First-principles data

r²SCAN gives BN (F-43m) (in shear on (111) along [-1-12], other stresses relaxed) a d(B–N) of the most stretched bond at shear strain γ = 0% of 1.563 Å, a d(B–N) of the most stretched bond at shear strain γ = 1.4% of 1.563 Å, a d(B–N) of the most stretched bond at shear strain γ = 3.5% of 1.565 Å, a d(B–N) of the most stretched bond at shear strain γ = 7% of 1.569 Å, a d(B–N) of the most stretched bond at shear strain γ = 10.5% of 1.577 Å and a d(B–N) of the most stretched bond at shear strain γ = 14% of 1.590 Å.